{"compound": "Na₃Sr₂EuBiP₂", "space_group": "Amm2", "method": "r2SCAN+rVV10", "formation energy [eV/atom]": -0.93}
{"compound": "C₆H₄ClIO₂S", "space_group": "P2₁/c", "method": "r2SCAN+rVV10", "formation energy [eV/atom]": -0.19}
{"compound": "BaMnMo₂O₈", "space_group": "R3̄", "method": "r2SCAN+U", "formation energy [eV/atom]": -2.29}
{"compound": "CsTl₂VCl₆", "space_group": "R3̄", "method": "r2SCAN+U+rVV10", "formation energy [eV/atom]": -1.52}
{"compound": "La3Sc2S7", "space_group": "C2/m", "method": "r²SCAN", "formation energy [eV/atom]": -2.37}
{"compound": "CrTaTe₄", "space_group": "C2/m", "method": "r2SCAN+rVV10", "formation energy [eV/atom]": -0.39}
{"compound": "K3CrPu2Se6", "space_group": "C2/m", "method": "r2SCAN+rVV10", "formation energy [eV/atom]": -1.55}
{"compound": "C₆H₇NO₆S₂", "space_group": "P1̄", "method": "r2SCAN+rVV10", "formation energy [eV/atom]": -0.42}
{"compound": "Rb₃Ac₂PuTe₆", "space_group": "C2/m", "method": "r2SCAN+rVV10", "formation energy [eV/atom]": -1.66}
{"compound": "TlCu2SnCl8", "space_group": "P-1", "method": "r2SCAN+rVV10", "formation energy [eV/atom]": -1.02}
{"compound": "VCo₆Zn₅", "space_group": "Cmmm", "method": "r²SCAN", "formation energy [eV/atom]": 0.01}
{"compound": "SrGaSbO", "space_group": "P6₃mc", "method": "r²SCAN", "formation energy [eV/atom]": -1.65}
{"compound": "FeRh₁₄Cu", "space_group": "Amm2", "method": "r²SCAN", "formation energy [eV/atom]": 0.01}
{"compound": "AgZn₄Ga₅", "space_group": "C2/m", "method": "r²SCAN", "formation energy [eV/atom]": 0.10}
{"compound": "NaBaMoN₃", "space_group": "C2/c", "method": "r²SCAN", "formation energy [eV/atom]": -0.78}
{"compound": "Sc₅PS₄", "space_group": "Immm", "method": "r²SCAN", "formation energy [eV/atom]": -2.06}